Computed values

| formula | space group | system | method | valence band maximum below the vacuum level [eV] |
|---|---|---|---|---|
| orthorhombic lithium silver chloride (Li₂AgCl₃) | No. 71 | (010) surface, slab thickness = 10.5 Å | revPBE | 5.66 |